First-principles data

Cd$_{5}$ZnS$_{5}$Se [P3m1, no. 156]; PET-OMAD-S (machine-learned potential); bulk modulus K: 60 GPa
Ca$_{2}$SO [P4/mmm, no. 123]; DFT (PBEsol); bulk modulus K: 76 GPa
Li2TaPO6 [R3]; CHGNet 0.3.0+D3(BJ) (machine-learned potential); bulk modulus K: 95 GPa
Ti$_{3}$Ge [Pm$\bar{3}$n, no. 223]; PET-OMat-S (machine-learned potential); bulk modulus K: 115 GPa
Sc2YN3 [C2/m]; SevenNet-0 (machine-learned potential); bulk modulus K: 193 GPa
cadmium diiodide [R$\bar{3}$m, no. 166]; rev-vdW-DF2; bulk modulus K: 17 GPa [experimental value: CdI2 (phase not stated): bulk modulus 17.4 GPa]
hafnium germanate [I$\bar{4}$m2, no. 119], keeping the HfTiO$_{4}$ lattice; PET-OMat-S (machine-learned potential); bulk modulus K: 151 GPa [experimental value: unstrained HfGeO4 (I41/a): bulk modulus 242 GPa]
TaV$_{4}$N$_{5}$ [P$\bar{6}$m2, no. 187]; PET-OMat-S (machine-learned potential); bulk modulus K: 346 GPa